* isolated slab with 6 metal-atom layers built from bulk non-polar Pbcn Hf0.5Zr0.5O2 in the (100) orientation, indexed on a 4.9 × 5.7 × 5.2 Å cell, Hf and Zr in alternate planes, with 1 H2O taken up on each face per 30 Å² cell: HSE06 on r2SCAN+rVV10 geometries (remark: this method missed its lab check; sensitive to the arrangement of H; the k-mesh can miss a band edge) bulk-referenced ionization potential (average of the two surfaces) 7.91 eV
* amorphous Si3N4 surface with 4.3 NH2 nm⁻² and 4.3 NH nm⁻², reaction N-H* + RuCpEt(CO)2 → N-RuEt(CO)2* + CpH (RuCpEt(CO)2 = dicarbonyl(cyclopentadienyl)(ethyl)ruthenium) at a full inhibitor layer of acetylacetone (enol) (bound by Hacac + NH2* → C5H7O2* + NH3; 3.4 per nm²), less one molecule per cell,, 1.16 nm² cell: r2SCAN+rVV10 (remark: an unconfirmed saddle; one patch of a glass that a learned potential made; the slab has a lower form) Bader charge of the reacting N atom at the transition state -1.58 e, Bader charge of the reacting H atom at the transition state 0.33 e, Bader charge of the reacting Ru atom at the transition state 1.03 e, Bader charge of the reacting C atom at the transition state -0.17 e
* outward hopping of B at the Al termination of Al3Ta(110), 1.4 B atoms/nm², from its most stable site up to 2.15 Å deep to that on the surface: r2SCAN+rVV10 + harmonic transition-state theory on rescaled rev-vdW-DF2 geometries and vibrations (remark: not checked against measurements; a lower route may have been missed; the saddle leads to a state with a displaced host atom) log10 k (k in s⁻¹) at 200 °C -0.5, log10 k (k in s⁻¹) at 300 °C 1.9, log10 k (k in s⁻¹) at 400 °C 3.6
* 8-formula-unit anatase TiO2 cell containing 1 Nd_Ti and 1 F_O, lowest arrangement found, stress-free, space group Cm, the ideal anatase cell's axes a ≤ b: PBEsol on r2SCAN+rVV10 geometries (remark: this method missed its lab check; its symmetry isn't settled) ε_∞ along a 5.71, high-frequency relative permittivity ε_∞ in the b direction 6.27, ε^∞_cc 5.70
* indium gallium oxide (amorphous, 3 In per 1 Ga), O atom (neighbours Ga at 1.89 Å (which has 3 O), In at 2.17 Å (5 O), In at 2.24 Å (6 O), In at 2.26 Å (6 O); 2.8 Å from the defect) at an O vacancy (charge +1; the missing O was bonded to 2 In and 2 Ga; nearest metals Ga at 1.8 Å, Ga at 2.2 Å, In at 2.5 Å, In at 2.6 Å and In at 3.6 Å): r2SCAN (remark: a learned potential made the glass; it may ionize in a larger cell; this form is never the stable one in HSE06) atomic s spin population ρ_s in the PAW sphere 0.006 electrons, n_p↑ − n_p↓ within the atomic PAW sphere 0.036 electrons
* Si4O5N2 in the amorphous state, one H2O molecule: transition-state theory on r2SCAN on r2SCAN+rVV10 geometries (remark: not checked against measurements; a learned potential made the glass; for the intact gas, which may also react with the glass; uncertain by an order of magnitude or more; a real film may be far more permeable; in some cells a lower path may be missing, or the top is approximate, as no saddle converged) decadic logarithm of the gas permeability coefficient in mol/(m s Pa), low-concentration limit, 200 °C, median of 5 model cells -25.9, decadic logarithm of the gas permeability coefficient in mol/(m s Pa), low-concentration limit, 400 °C, median of 5 model cells -22.8, decadic logarithm of the gas permeability coefficient in mol/(m s Pa), low-concentration limit, 900 °C, median of 5 model cells -19.4
* pristine RuAl(110), surface Ru atom (bonded to 6 Al and 4 Ru, and to Al of the adsorbate; level with the adsorbate-free surface's top heavy atom) beside reacted AlMe2Cl (split into C2H6Al (on Ru) and Cl (on Al and Ru)), coverage 1.00 per nm²: r2SCAN+rVV10 (remark: other products may be lower) shortest Ru–Al bond 2.57 angstrom, max. Ru-Al bond distance 2.61 angstrom, smallest bonded Ru–Ru distance 2.79 angstrom, Ru-Ru bond length (max) 3.14 angstrom, substrate–adsorbate bond distance d(Ru–Al) 2.48 angstrom
* an adatom of Bi on free-standing monolayer 1T-SnSe2: HSE06 (remark: a carrier spreads over the cell; such sites, shapes and spins missed their lab check) total spin magnetisation (q = 0) 1 Bohr magnetons, Bi–Se bond length to the nearest neighbor (q = 0) 2.79 angstrom, perpendicular height of the Bi atom above the sheet's outermost atomic plane for q = 0 0.77 angstrom, Bader charge of Bi for the defect in charge state 0 0.84 e
* the gas-phase dissociative ionization e⁻ + SnCl4(NHMe2) → SnCl3(NHMe2) + Cl⁺ + 2 e⁻: PBE0-D3(BJ)//ωB97X-D3(BJ) (remark: not checked against measurements) thermodynamic threshold (T = 0 K) 16.26 eV
* InGaZnO4 in the amorphous state, In atom (with a share of the trapped electrons; neighbours O at 2.20, 2.26, 2.30 and 2.33 Å; nearest metal Zn at 2.67 Å; 1.78 Å from the defect) at an O vacancy holding one H (charge -1; as H on metal; the missing O was bonded to 1 In, 1 Ga and 1 Zn; nearest metals In at 1.8 Å, Zn at 1.9 Å, Ga at 2.1 Å, In at 2.7 Å and In at 3.5 Å): HSE06 ΔSCF on r2SCAN geometries (remark: not checked against measurements; a learned potential made the glass; it may ionize in a larger cell; metals trap two of the electrons, and in HSE06 such forms are almost never as stable as charge +1; without the cell's charged background, about 0.2 eV higher per unit of positive charge) In 3d BE shift vs. mean In BE of the defect-free film -0.38 eV
* bare Mo(110), reaction WCl4* → WCl3* + Cl* (further dissociation; following WCl5 → WCl4* + Cl*; the grafted W is bonded to four Mo of the surface), 1.12 nm² cell: r2SCAN+rVV10 (remark: not checked against measurements; other bonds change too) reverse activation barrier E_a(rev) 0.61 eV
* a-Al2O3 with a surface OH coverage of 7.2 per nm², tetrakis(dimethylamido)hafnium adsorbed on a full inhibitor layer of butylphosphonic acid (bound by BuPO3H2 + OH* → PC4H10O3* + H2O; 5.4 per nm²), 1.11 nm² cell: transition-state theory on r2SCAN+rVV10 (remark: not checked against measurements; one patch of a glass that a learned potential made; the reference layer relaxed to a lower form; the slab has a lower form; with estimated vibrations) decadic logarithm of the molecular desorption rate constant in s⁻¹ at 150 °C 12.5